DFT results

| Crystal | System | Method | Remark | Initial-state ΔBE(O 1s) vs. the O mean in the defect-free film [eV] | O 1s BE shift (initial state only, same atom, defective minus pristine) [eV] |
|---|---|---|---|---|---|
| amorphous form of InGaZnO4 | O atom (bonded to 2 Ga and 1 Zn; 3.49 Å from the defect) at an O vacancy (charge +2; the missing O was bonded to 1 In and 2 Zn; nearest metals In at 2.2 Å, Zn at 2.4 Å, Zn at 2.5 Å, Ga at 2.7 Å and Ga at 2.8 Å) | r2SCAN | not checked against measurements; a learned potential made the glass; without the cell's charged background, about 0.2 eV higher per unit of positive charge; with the core hole its sign may differ | 0.34 | 0.22 |
| In-Ga-Zn oxide (amorphous, 1:1:2 metal atomic ratio) | O atom (bonded to 2 Ga and 2 Zn; 2.61 Å from the defect) at interstitial H (charge -1; as H on metal; nearest metals Zn at 1.6 Å, Zn at 1.9 Å, Zn at 2.6 Å, Ga at 2.8 Å and Zn at 3.2 Å) | r2SCAN | not checked against measurements; a learned potential made the glass; usually not the lowest form at this charge; without the cell's charged background, about 0.2 eV higher per unit of positive charge; with the core hole its sign may differ | 0.98 | -0.26 |
| amorphous In-Zn oxide (In:Zn = 1:1) | O atom (bonded to 3 In and 1 Zn; 3.03 Å from the defect) at an O vacancy holding one H (charge -1; as H on metal; the missing O was bonded to 3 In and 1 Zn; nearest metals In at 1.7 Å, In at 2.3 Å, In at 2.5 Å, In at 2.5 Å and Zn at 3.5 Å) | r2SCAN | not checked against measurements; a learned potential made the glass; it may ionize in a larger cell; metals trap two of the electrons, and in HSE06 such forms are almost never as stable as charge +1; without the cell's charged background, about 0.2 eV higher per unit of positive charge; with the core hole its sign may differ | -0.29 | -0.60 |
| In-Ga-Zn oxide (amorphous, 4:2:3 metal atomic ratio) | O atom (bonded to 2 In and 2 Ga; 3.43 Å from the defect) at an O vacancy holding one H (charge +1; as H on metal; the missing O was bonded to 3 In; nearest metals In at 2.1 Å, In at 2.2 Å, In at 2.4 Å, In at 3.1 Å and In at 3.2 Å) | r2SCAN | not checked against measurements; a learned potential made the glass; without the cell's charged background, about 0.2 eV higher per unit of positive charge; with the core hole its sign may differ | -0.05 | 0.05 |